First-principles data

- AlGe (P-1): r2SCAN net spin moment 0.0 Bohr magnetons per atom